At the GGA-PBE level, CuPt-ordered GaAs₀.₅Sb₀.₅ [#160] shows a density ρ of 5.195 g/cm3, a mean nearest-neighbor separation of 2.542 Å, a cell length a of 4.235 Å, a lattice parameter c of 20.75 Å and a Ga-site bond length averaged over the 4 nearest neighbours of 2.595 Å.
According to GGA-PBEsol, CrK₂F₄ [#69] (remark: not the ground state) has a density ρ of 3.022 g/cm3, a mean nearest-neighbor separation of 2.182 Å, a cell length a of 5.993 Å, a b of 5.994 Å, a lattice parameter c of 12.62 Å and a Cr-site bond length averaged over the 6 nearest neighbours of 2.068 Å.
At the GGA-PBE level, ordered GeSe₀.₇₅S₀.₂₅ [#221] shows a density ρ of 5.258 g/cm3, a mean nearest-neighbor separation of 2.806 Å, a cell length a of 5.611 Å and a Ge-site bond length averaged over the 6 nearest neighbours of 2.806 Å.
According to GGA-PBE, CuHgSTe [#160] has a density ρ of 6.838 g/cm3, a mean nearest-neighbor separation of 2.457 Å, a cell length a of 4.061 Å, a lattice parameter c of 43.23 Å and a Cu-site bond length averaged over the 4 nearest neighbours of 2.470 Å.